Computed values

SrCu2Sn2 [C2/m], -1% uniaxial strain along [001]; HSE06 hybrid DFT; wavenumber of the lowest-lying optical phonon at the Brillouin zone centre (negative if imaginary): 88.55 cm-1
rhombohedral Be3 Cd2 Se7 Zn2 [#160]; DFT (PBEsol) (remark: doubtful); ε∞ (isotropic average): 7.009; lattice thermal conductivity (κxx + κyy + κzz)/3 at 300 K: 6.956 W m-1 K-1; phonon thermal conductivity perpendicular to the c-axis at 300 K: 8.177 W m-1 K-1; c-axis lattice thermal conductivity at 300 K: 4.516 W m-1 K-1; mean κ_lat of the monoisotopic crystal at T = 300 K: 7.338 W m-1 K-1; direction-averaged n(0): 2.647
tetragonal Hf1 O6 Sr2 Zr1 [#87]; mBEEF; volume per atom: 13.8 A^3/atom
monoclinic Cd1 Cl1 O2 P1 [#11]; DFT (PBEsol); volume per atom: 16.0 A^3/atom
In4Ga2As3Sb3 [P3m1], +0.5% uniaxial strain along [1-100]; r2SCAN meta-GGA; avg. transverse strain εT: -0.125 %
orthorhombic Pd1 W4 [#69]; DFT (PBEsol); electronic density of states near the Fermi level (within about 0.2 eV): 0.557 states/eV per atom
CsRbCaI4 [I4mm]; DFT (PBEsol); hole effective mass mh* harmonically averaged over directions: 1.550 m_e
tetragonal Ca1 O2 Pb1 S1 [#99]; SevenNet-l3i5 (machine-learned potential); wavenumber of the lowest-lying optical phonon at the Brillouin zone centre (negative if imaginary): 78.91 cm-1
tetragonal Ga1 Ni2 Sb1 Zr2 [#122]; HSE06 hybrid DFT; theoretical bandgap: 0.71 eV
BaSr3Zn2 [P4mm], +2% uniaxial strain along [001], other dimensions held; SevenNet-0 (machine-learned potential) (remark: without LO-TO splitting); highest phonon wavenumber at q = 0 (without LO–TO splitting): 105 cm-1
triclinic Al3 Ga1 O4 [#1], ε_[001] = +2.4%, uniaxial; r2SCAN meta-GGA; static dielectric constant: 6.7
monoclinic Bi1 Ga1 O3 [#8]; r2SCAN+D3(BJ)-ATM; volume per atom: 12.9 A^3/atom
tetragonal Ag1 Au2 Co1 In2 [#115]; HSE06 hybrid DFT (remark: not the ground state); net magnetization: 0.35 μ_B/atom
tetragonal YOF [#129], sheared by +4.5% between the [110] and [001] axes; HLE16; ε∞ (isotropic average): 3.007; direction-averaged n(0): 1.734; vs experiment: unstrained YOF (tetragonal, P4/nmm): refractive index 1.682 (at 589 nm, least principal value)
tetragonal Ag1 H1 Rb2 Te1 [#123]; vdW-DF2; electronic density of states near the Fermi level (within about 0.4 eV): 0.241 states/eV per atom
cubic Rh2 Sc1 Zr1 [#225]; HSE06 hybrid DFT (remark: doubtful: it includes the strain energy of another functional's geometry); formation enthalpy: -1.09 eV atom⁻¹